DFT results

| Crystal | Symmetry | Functional | Remark | Excess enthalpy over a mechanical mixture of R3m Bi2Sb2S3Te3 and R3m Bi2Sb2S3Se3 [meV atom⁻¹] |
|---|---|---|---|---|
| Bi4Sb4S6Te5Se | Pm, monoclinic | DFT (LDA) | doubtful: it includes the strain energy of another functional's geometry | -2.793 |